First-principles data

DFT-PBEsol predicts that a (010) slab of monoclinic Ag₂CdSiS₃Te (Cm) (3.9 Å thick film) has an EA of 3.7 eV. HISS predicts that monoclinic Ni₆Ag₂SnPb₁₁ (Pm) has a mean atomic volume of 22 A^3/atom. hybrid DFT (HSE06) gives a neutral scandium monovacancy (3-fold site) in hexagonal Sc₃GeN₂ (P6₃/mmc) (calculated in a cell of 36 atoms) a DOS within ~0.4 eV of EF of 0.172 states/eV per atom. PET-OMat-S (machine-learned potential) predicts that Hg substituting for Al (site 2 of 3) in GaAlP2 (C2) (1 in 9) has a substitution energy E_sub of 2.2 eV. TM predicts that monoclinic AlB₄N₄P (Cm) (remark: doubtful: it includes the strain energy of another functional's geometry) has an energy relative to the composition-weighted average of B₅N₄P and Al₅N₄P in their Imm2 forms of 56.00 meV atom⁻¹. DFT (LDA) gives the (10-10) surface of Ca3CuIn3Si2 (P-62m) (12.5 Å film) a DOS within ~0.2 eV of EF of 0.338 states/eV per atom. DFT (r2SCAN) predicts that the (110) surface of RbKCdO2 (I4mm) (11.3 Å film) has an ionization potential (IP) of 4.1 eV. hybrid DFT (HSE06) gives P substituting for As in La4SnAsS2 (P2/m) (1 in 4) a substitution energy E_sub of 0.0 eV. DFT (LDA) gives Cu5In (Cmmm) a DOS within ~0.2 eV of EF of 0.313 states/eV per atom. r2SCAN+D3(BJ)-ATM gives Au5Sn (R32) a DOS within ~0.4 eV of EF of 0.259 states/eV per atom. hybrid DFT (HSE06) predicts that monoclinic Cd₃Pb₅Sn₂Se₄Te₆ (C2) (remark: doubtful: it includes the strain energy of another functional's geometry) has an energy relative to the composition-weighted average of Pb₄SnSe₂Te₃ and Cd₄SnSe₂Te₃ in their Imm2 forms of 12.99 meV atom⁻¹. DFT-PBEsol predicts that a (100) thin film of Na₂Tl₃Br₅ (thickness ≈ 13 Å, indices referred to the ordered cell, Ag substituted for the outermost Tl) has an ionization potential (IP) of 6.6 eV.